Within PBEsol, Lu3InN4 (C2/c, monoclinic) is found to have an energy relative to the C2/m order with 42% unlike pairs of -0.419 meV/atom.

Hf3ZrN4 (C2/m, monoclinic) (ordering with C2/m symmetry, 46% of pairs unlike) was studied in LDA (remark: doubtful: it includes the strain energy of another functional's geometry), where its energy relative to the C2/m order with 42% unlike pairs equals 2.365 meV/atom.